| crystal | system | method | remark | principal component of A(¹⁷⁷Hf) with the smallest absolute value [MHz] | ¹⁷⁷Hf HFC principal value Aii (second largest in magnitude) [MHz] | hafnium-177 hyperfine interaction tensor eigenvalue farthest from zero [MHz] |
|---|---|---|---|---|---|---|
| monoclinic hafnium oxide | Ba–Ti complex (Ba_Hf–Ti_Hf), charge -3, spin 1/2, about C1 symmetry, nucleus: Hf with 7 O at 2.01 to 2.26 Å, 3.84 Å from the atom with the most spin | HSE06 hybrid DFT | hardly checked against measurements for such a metal; the isotropic part lacks core polarization | 9.61 | 9.64 | 10.9 |